SrAgO2 (No. 123), point defect H_i (q = 0), 32-site supercell
functional: GGA-PBEsol
electronic density of states near the Fermi level (within about 0.4 eV): 0.124 states/eV per atom

MgZrCo4 (No. 216), point defect Al_Mg, on 1 of 4 sublattice sites
functional: GGA-PBEsol
substitutional energy: -0.75 eV

Sc2Se3(0 1 0) surface (No. 11), 3.8 Å thick film
functional: DFT-LDA
electron affinity: 4.57 eV

AgCuGeSe3(0 1 0) surface (No. 9), 18.1 Å thick film
functional: r2SCAN+D3(BJ)
calculated minimum direct energy gap: 0.280 eV